formula & space group & case & theory & remark & result \\
\hline
YBa2S3 & C2/m & (010) face, 18.9 Å film & r²SCAN+rVV10+SOC & doubtful: it includes the strain energy of another functional's geometry & surface energy 1.08 J/m2 \\
FeMnSr2O6 & P4/mmm & neutral Mn_{Fe}, 40-atom cell & r²SCAN+rVV10 & - & density of states within about 0.4 eV of the Fermi level 0.150 states/eV per atom; spin polarisation near the Fermi level 34.39 %; net spin moment of the cell 27 μB; largest spin moment on one atom 3.268 μB \\
Ga4InP2As3 & I-4m2 & - & HSE & - & calculated widest gap near the Fermi level 1.474 eV; calculated gap between filled and empty levels 1.474 eV \\
Cu5Sb & - & (010) film, about 8 Å thick, with Bi for the outermost Sb & HISS & - & calculated band gap 0.00 eV \\